crystal, case, functional, remark, result
amorphous In-Ga-Zn oxide (In:Ga:Zn = 1:2:1), "O atom (bonded to 2 In, 1 Ga and 1 Zn; 3.90 Å from the defect) at interstitial H (charge -1; as a hydroxyl; nearest metals Zn at 2.5 Å, Zn at 2.5 Å, Ga at 2.6 Å, Ga at 2.6 Å and Ga at 2.9 Å)", HSE06 on r2SCAN geometries, "such values missed their lab check; a learned potential made the glass; metals trap two of the electrons, and in HSE06 such forms are almost never as stable as charge +1; includes a lasting rearrangement of the glass", ¹⁷O quadrupolar coupling constant C_Q 3.37 MHz
V_O + H near the interface of a-La2O3 on a-SiO2, "z = 1.6 Å into amorphous SiO2, with z = 0 at interface 1", HSE06, one site in one model; a nearby site is lower; a lower state of another sort isn't counted; the passivant doesn't stay bonded at the defect; its depth differs with its charge; not checked against measurements, "H binding energy at fixed charge state q = +1 (free-atom reference, positive = bound) 4.96 eV"